r2SCAN-D4//ωB97X-D3(BJ) run on gas-phase reaction Si(CH3)3(OCH3) + cyclo[NHSiH2NHSiH2] → Si(CH3)3(NHSiH2NHSiH2OCH3), second reactant: a molecular model of a silazane ring of two Si; surface modeled: silicon nitride (remark: not checked against measurements; a structure keeps a stray imaginary mode) finished: enthalpy of the singlet transition state relative to the separated reactants at 298 K = 44.5 kJ/mol
PBE0-D3(BJ) run on gas-phase reaction Si(OMe)3(StBu) → Si(OMe)3(SH) + Me2C=CH2 (remark: not checked against measurements) finished: one-step enthalpy of the transition state relative to the reactants at 298 K = 195.5 kJ/mol, molar entropy of activation for one step at 298 K and 1 bar = 15 J/(mol K)
CCSD(T)//PBE0-D3(BJ) run on gas-phase reaction RuI3 + NH3 → RuI2(NH2) + HI (remark: not checked against measurements; the saddle lies below the separated products; the program warned about an electronic state; the products need a change of spin; the barrier from the reactants' complex may be much higher) finished: single-step enthalpy barrier at 298 K from separated reactants = 64.0 kJ/mol
ωB97M-V run on gas-phase reaction BHBr2 → BBr + HBr (remark: this method missed its lab check on main-group barriers) finished: Eyring activation enthalpy at 298 K (single step) = 339.2 kJ/mol, S(TS) − S(reactants) at 298 K and 1 bar, single step = 15 J/(mol K)
PBE0-D3(BJ)//ωB97X-D3(BJ) run on gas-phase reaction between B(CH3)3 and atomic H yielding B(CH2)(CH3)2 and H2 by abstraction (remark: the same calculation in ωB97M-V missed its lab check on activation energies) finished: enthalpy of activation at 298 K (doublet pathway, from separated reactants) = 11.3 kJ/mol
r2SCAN-D4//PBE0-D3(BJ) run on gas-phase reaction Sb(OiPr)3 → Sb(OH)(OiPr)2 + propene (remark: not checked against measurements) finished: one-step enthalpy of the transition state relative to the reactants at 298 K = 219.6 kJ/mol
PBE0-D3(BJ) run on gas-phase reaction HfCl3(OEt) → HfHCl3 + MeCHO (remark: not checked against measurements; the saddle lies below the separated products) finished: one-step enthalpy of the transition state relative to the reactants at 298 K = 217.5 kJ/mol, molar entropy of activation for one step at 298 K and 1 bar = -3 J/(mol K)
PBE0-D3(BJ)//ωB97M-V run on gas-phase reaction AlH2I → AlH + HI (remark: the same calculation in ωB97M-V missed its lab check on main-group barriers; the saddle lies below the separated products) finished: Eyring activation enthalpy at 298 K (single step) = 236.2 kJ/mol
CCSD(T)//PBE0-D3(BJ) run on gas-phase reaction Cd(NEt2)2 → CdH(NEt2) + EtN=CHMe (remark: not checked against measurements) finished: one-step enthalpy of the transition state relative to the reactants at 298 K = 174.4 kJ/mol
ωB97M(2)//PBE0-D3(BJ) run on the gas-phase reaction ZrCl3(NHiPr) → ZrCl3(NH2) + propene (remark: not checked against measurements) finished: one-step enthalpy of the transition state relative to the reactants at 298 K = 284.3 kJ/mol
CCSD(T)//ωB97X-D3(BJ) run on the gas-phase protolysis SiBr4 + HI → SiBr3I + HBr (remark: the same calculation in ωB97M-V missed its lab check on activation energies; its basis overbinds saddles with such heavy atoms, so the barrier is probably too low) finished: enthalpy of the singlet transition state relative to the separated reactants at 298 K = 177.8 kJ/mol
PBE0-D3(BJ) run on the gas-phase reaction MoO2(iPr-amd)2 + NH3 → MoO2(NH2)(iPr-amd) + HiPr-amd, iPr-amd: N,N'-diisopropylacetamidinato (remark: not checked against measurements; the barrier from the reactants' complex may be much higher) finished: single-step enthalpy barrier at 298 K from separated reactants = 53.7 kJ/mol, activation entropy ΔS‡ at 298 K and 1 bar, elementary step, referenced to the isolated reactants = -181 J/(mol K)
PW6B95-D3(BJ)//ωB97X-D3(BJ) run on gas-phase reaction Zr(N(CH3)2)4 + cyclo[NHSiH2NHSiH2] → Zr(cyclo[NSiH2NHSiH2])(N(CH3)2)3 + HN(CH3)2, second reactant: a molecular model of a silazane ring of two Si; surface modeled: silicon nitride (remark: not checked against measurements; a structure keeps a stray imaginary mode) finished: enthalpy of the singlet transition state relative to the separated reactants at 298 K = -7.5 kJ/mol
CCSD(T)//ωB97X-D3(BJ) run on InF3 + Si2H6 → In(SiH3)F2 + SiH3F (silylation, gas phase) (remark: not checked against measurements; its basis overbinds saddles with such heavy atoms, so the barrier is probably too low) finished: enthalpy of the singlet transition state relative to the separated reactants at 298 K = 14.0 kJ/mol
ωB97M(2)//PBE0-D3(BJ) run on gas-phase reaction Sn(NEt2)4 + H2O → Sn(NEt2)3(OH) + HNEt2 (remark: not checked against measurements; the barrier from the reactants' complex may be much higher) finished: single-step enthalpy barrier at 298 K from separated reactants = 5.1 kJ/mol
CCSD(T)//PBE0-D3(BJ) run on gas-phase reaction Al(NHMe)3 → AlH(NHMe)2 + HN=CH2 (remark: not checked against measurements) finished: one-step enthalpy of the transition state relative to the reactants at 298 K = 193.3 kJ/mol
PBE0-D3(BJ)//ωB97M-V run on the gas-phase reaction InCl3 + HF → InFCl2 + HCl (remark: not checked against measurements; the saddle lies below the separated products; the barrier from the reactants' complex may be much higher) finished: single-step enthalpy barrier at 298 K from separated reactants = 6.5 kJ/mol
ωB97M(2)//PBE0-D3(BJ) run on the gas-phase reaction SnCl3(NEtMe) → SnCl3(NHMe) + C2H4 (remark: not checked against measurements) finished: one-step enthalpy of the transition state relative to the reactants at 298 K = 283.9 kJ/mol
r2SCAN-D4//PBE0-D3(BJ) run on gas-phase reaction Sc(vinyl)3 → ScH(vinyl)2 + C2H2 (remark: not checked against measurements; the saddle lies below the separated products) finished: one-step enthalpy of the transition state relative to the reactants at 298 K = 151.3 kJ/mol
ωB97M-V//PBE0-D3(BJ) run on gas-phase reaction InEt2(hmds) + NH3 → InEt2(NH2) + SiMe3(NHSiMe3), hmds: bis(trimethylsilyl)amido (remark: not checked against measurements; the saddle lies below the separated products; the barrier from the reactants' complex may be much higher) finished: single-step enthalpy barrier at 298 K from separated reactants = 3.2 kJ/mol, activation Gibbs energy ΔG‡ at 298 K and 1 bar for a single step, with separated reactants as the zero of energy = 55 kJ/mol, activation Gibbs energy ΔG‡ at 500 K and 1 bar for a single step, with separated reactants as the zero of energy = 88 kJ/mol, activation Gibbs energy ΔG‡ at 700 K and 1 bar for a single step, with separated reactants as the zero of energy = 121 kJ/mol
PBE0-D3(BJ) run on gas-phase reaction Zn(nPr)2 → ZnH(nPr) + propene (remark: not checked against measurements) finished: one-step enthalpy of the transition state relative to the reactants at 298 K = 174.5 kJ/mol, molar entropy of activation for one step at 298 K and 1 bar = -3 J/(mol K)
r2SCAN-D4//PBE0-D3(BJ) run on gas-phase reaction Ru(dmap)3 + H2O → Ru(OH)(dmap)2 + Hdmap, dmap: 1-dimethylamino-2-propoxo (remark: not checked against measurements; the saddle lies below the separated products; the reactants first form a complex; the barrier from the reactants' complex may be much higher) finished: single-step enthalpy barrier at 298 K from separated reactants = -27.9 kJ/mol
ωB97M-V//ωB97X-D3(BJ) run on gas-phase reaction SiCl(CH3)3 + SiH3OH → Si(CH3)3(OSiH3) + HCl, second reactant: a molecular model of a lone silanol, in its smallest model; surface modeled: silica (remark: not checked against measurements) finished: enthalpy of the singlet transition state relative to the separated reactants at 298 K = 100.9 kJ/mol
PBE0-D3(BJ)//ωB97X-D3(BJ) run on gas-phase reaction of TiI4 with HN(CH3)2 to form Ti(N(CH3)2)I3 by proton transfer and HI elimination (remark: the same calculation in ωB97M-V missed its lab check on activation energies; the saddle lies below the separated products) finished: enthalpy of the singlet transition state relative to the separated reactants at 298 K = 17.1 kJ/mol
CCSD(T)//PBE0-D3(BJ) run on the gas-phase reaction SiH3(StBu) → SiH2 + tBuSH (remark: not checked against measurements; the saddle lies below the separated products) finished: one-step enthalpy of the transition state relative to the reactants at 298 K = 254.4 kJ/mol
ωB97M(2)//PBE0-D3(BJ) run on gas-phase reaction SiMe(NMe2)3 + NH3 → Si(NH2)(NMe2)3 + CH4 (remark: not checked against measurements; the barrier from the reactants' complex may be much higher) finished: single-step enthalpy barrier at 298 K from separated reactants = 232.3 kJ/mol
PW6B95-D3(BJ)//ωB97X-D3(BJ) run on the gas-phase insertion SiH(CH3)3 + SiH2 → CH3Si(CH3)2SiH3 (remark: the same calculation in ωB97M-V missed its lab check on activation energies; a lower saddle may exist) finished: enthalpy of the singlet transition state relative to the separated reactants at 298 K = -76.0 kJ/mol
ωB97M-V//ωB97X-D3(BJ) run on addition reaction WOCl4 + N2H4 → W(NH2NH)(OH)Cl4 in the gas phase (remark: not checked against measurements) finished: enthalpy of the singlet transition state relative to the separated reactants at 298 K = 38.5 kJ/mol
ωB97M-V//PBE0-D3(BJ) in PySCF run on gas-phase reaction Al(dmap)Cl2 → AlHCl2 + CH3N(CH3)CH2C(CH3)O, dmap: 1-dimethylamino-2-propoxide (remark: this method missed its lab check on main-group barriers; the saddle lies below the separated products) finished: Eyring activation enthalpy at 298 K (single step) = 245.0 kJ/mol
PBE0-D3(BJ) run on the gas-phase reaction SiCl3(OiPr) → SiCl3(OH) + propene (remark: not checked against measurements) finished: one-step enthalpy of the transition state relative to the reactants at 298 K = 215.7 kJ/mol, molar entropy of activation for one step at 298 K and 1 bar = 11 J/(mol K)
PBE0-D3(BJ) run on gas-phase reaction ZnMe(OiPr) → ZnMe(OH) + propene (remark: not checked against measurements) finished: one-step enthalpy of the transition state relative to the reactants at 298 K = 248.0 kJ/mol, molar entropy of activation for one step at 298 K and 1 bar = 12 J/(mol K)
r2SCAN-D4//ωB97X-D3(BJ) run on the gas-phase reaction HfI4 + SiH3OH → Hf(OSiH3)I3 + HI, second reactant: a molecular model of a lone silanol, in its smallest model; surface modeled: silica (remark: not checked against measurements) finished: enthalpy of the singlet transition state relative to the separated reactants at 298 K = -6.3 kJ/mol